DFT results

When CrVO4-type indium phosphate (gap: HSE06, wavelength: 589, thickness: 500) is calculated with an independent-particle absorption spectrum (r2SCAN, shifted to HSE06's gap), the calculated offset of the absorption edge above E$_{g}$ is 1.74 eV, the optical constant n at 589 nm is 1.72 and the birefringence at 589 nm is 0.048. As measured, it has a refractive index of 1.623 (orthorhombic, greatest principal value).